First-principles data

(0001) hexagonal CaAu3Zn3 surface [P63/m], 6.3-Å-thick slab by HSE06 hybrid DFT (remark: doubtful) => electronic density of states near the Fermi level (within about 0.2 eV) 0.304 states/eV per atom
(1 0 0) tetragonal Ca6ZnGa surface [I4/mmm], 7.8-Å-thick slab by r2SCAN meta-GGA => electronic density of states near the Fermi level (within about 0.2 eV) 0.926 states/eV per atom
ScCo6Ge4Si2 [P6/mmm], (10-11) surface, 11.2 Å film by r2SCAN meta-GGA => electronic density of states near the Fermi level (within about 0.2 eV) 0.589 states/eV per atom
tetragonal Co2ZrGe2 [I4/mmm] by HSE06 hybrid DFT => electronic density of states near the Fermi level (within about 0.2 eV) 0.339 states/eV per atom
(11-20) rhombohedral Ti2VMoC4 surface [R3m], 7.5-Å-thick slab by HSE12s => electronic density of states near the Fermi level (within about 0.2 eV) 0.256 states/eV per atom
Ca5Ag4Zn [P4/mmm], (101) surface, 10.7 Å film by BEEF-vdW => electronic density of states near the Fermi level (within about 0.2 eV) 0.699 states/eV per atom
(0 0 1) tetragonal LaNi4In6 surface [I-42m], 14.2-Å-thick slab by HISS => electronic density of states near the Fermi level (within about 0.2 eV) 0.528 states/eV per atom
(1 0 0) tetragonal ZrTaCoSi2 surface [I-4m2], 3.8-Å-thick slab by DFT (PBEsol) => electronic density of states near the Fermi level (within about 0.2 eV) 0.959 states/eV per atom, maximum local spin moment 0.000 Bohr magnetons
(10-10) hexagonal Mg3La3Ir2Au surface [P-62m], 19.6-Å-thick slab by vdW-DF-cx => electronic density of states near the Fermi level (within about 0.2 eV) 0.627 states/eV per atom
(1 0 0) orthorhombic NbSiC2 surface [Pmn21], 9.5-Å-thick slab by HISS => electronic density of states near the Fermi level (within about 0.2 eV) 0.169 states/eV per atom
(0 0 1) orthorhombic dihafnium nitride surface [Pnnm], 4.8-Å-thick slab by DFT (PBEsol) => electronic density of states near the Fermi level (within about 0.2 eV) 0.848 states/eV per atom
(0001) rhombohedral Y2Pd6B surface [R-3m], 9.3-Å-thick slab by DFT (PBEsol) => electronic density of states near the Fermi level (within about 0.2 eV) 0.395 states/eV per atom